{"formula": "chalcopyrite AgGaTe₂", "xc": "r²SCANh", "total magnetic moment per atom [μB per atom]": 0.00}
{"formula": "ordered BeTe₀.₇₅Se₀.₂₅", "sg": "P4̄m2", "xc": "r2SCAN meta-GGA", "total magnetic moment per atom [μB per atom]": 0.00}
{"formula": "YAl₂Ge₂", "sg": "P3̄m1", "xc": "r2SCAN meta-GGA", "total magnetic moment per atom [μB per atom]": 0.00}
{"formula": "La₅Te₇", "sg": "C2/m", "xc": "r2SCAN meta-GGA", "total magnetic moment per atom [μB per atom]": 0.00}
{"formula": "Ti2TaC3", "sg": "P-3m1", "xc": "r2SCAN meta-GGA", "total magnetic moment per atom [μB per atom]": 0.00}
{"formula": "chalcopyrite CuAlTe₂", "xc": "HSEsol", "total magnetic moment per atom [μB per atom]": 0.00}
{"formula": "K₂Hg₃Ge₂Se₈", "sg": "Aea2", "xc": "r2SCAN meta-GGA", "total magnetic moment per atom [μB per atom]": 0.00}
{"formula": "monoclinic AlNbO4", "sg": "C2/m", "xc": "r²SCANh", "total magnetic moment per atom [μB per atom]": 0.00}
{"formula": "YScZn", "sg": "P4/nmm", "xc": "r²SCAN+rVV10", "total magnetic moment per atom [μB per atom]": 0.15}
{"formula": "Hf₈RuTe₆", "sg": "Pmmn", "xc": "r2SCAN meta-GGA", "total magnetic moment per atom [μB per atom]": 0.00}
{"formula": "In₂Te", "sg": "P3̄m1", "xc": "r²SCAN+rVV10", "total magnetic moment per atom [μB per atom]": 0.00}
{"formula": "LiTlIn₂", "sg": "Fm3̄m", "xc": "r²SCAN+rVV10", "total magnetic moment per atom [μB per atom]": 0.00}
{"formula": "Li₂ZrN₂", "sg": "P3̄m1", "xc": "rev-vdW-DF2", "total magnetic moment per atom [μB per atom]": 0.00}
{"formula": "CuAl₃As₂Se₂", "sg": "P4̄m2", "xc": "HSE06 hybrid DFT", "total magnetic moment per atom [μB per atom]": 0.00}
{"formula": "Ba₂La₃Ti₃NbO₁₅", "sg": "P3c1", "xc": "HSE06 hybrid DFT", "total magnetic moment per atom [μB per atom]": 0.00}
{"formula": "AgZnGaTe₃", "sg": "C222₁", "xc": "r2SCAN meta-GGA", "total magnetic moment per atom [μB per atom]": 0.00}
{"formula": "trigonal kalsilite (KAlSiO₄)", "xc": "HSE06 hybrid DFT", "total magnetic moment per atom [μB per atom]": 0.00}
{"formula": "Sc5Ru3", "sg": "P63/mcm", "xc": "GGA-PBEsol", "total magnetic moment per atom [μB per atom]": 0.00}
{"formula": "Ca2PbSi3O9", "sg": "P-1", "xc": "r2SCAN meta-GGA", "total magnetic moment per atom [μB per atom]": 0.00}
{"formula": "Tb₆As₅", "sg": "C2/m", "xc": "r2SCAN meta-GGA", "remark": "4f moments left out", "total magnetic moment per atom [μB per atom]": 0.00}
{"formula": "Li2CoO2F", "sg": "P-3m1", "xc": "r²SCAN+U", "total magnetic moment per atom [μB per atom]": 0.00}
{"formula": "Cu₂GeTe₂S", "sg": "Imm2", "xc": "r2SCAN meta-GGA", "total magnetic moment per atom [μB per atom]": 0.00}
{"formula": "GeO", "sg": "P2₁2₁2₁", "xc": "r²SCAN+rVV10", "total magnetic moment per atom [μB per atom]": 0.00}
{"formula": "NbBO4", "sg": "I41/amd", "xc": "r2SCAN meta-GGA", "total magnetic moment per atom [μB per atom]": 0.00}
{"formula": "Ag2In2Te3Se", "sg": "C2", "xc": "r2SCAN meta-GGA", "total magnetic moment per atom [μB per atom]": 0.00}
{"formula": "SnV₄O₁₂", "sg": "C2", "xc": "r²SCAN+rVV10", "total magnetic moment per atom [μB per atom]": 0.00}
{"formula": "BaGeO₃", "sg": "I4₁/a", "xc": "HSE06 hybrid DFT", "total magnetic moment per atom [μB per atom]": 0.00}
{"formula": "Al₂VO₅", "sg": "Pnnm", "xc": "r2SCAN meta-GGA", "total magnetic moment per atom [μB per atom]": 0.00}
{"formula": "wurtzite InP", "sg": "P63mc", "xc": "HSE06+D3", "total magnetic moment per atom [μB per atom]": 0.00}
{"formula": "Fe₅GaGe₂", "sg": "I4/mmm", "xc": "r2SCAN meta-GGA", "total magnetic moment per atom [μB per atom]": 1.68}
{"formula": "Th₃Si₂", "sg": "P4/mbm", "xc": "r2SCAN meta-GGA", "total magnetic moment per atom [μB per atom]": 0.00}
{"formula": "Cd₃SeS₂", "sg": "Fdd2", "xc": "r²SCAN+rVV10", "total magnetic moment per atom [μB per atom]": 0.00}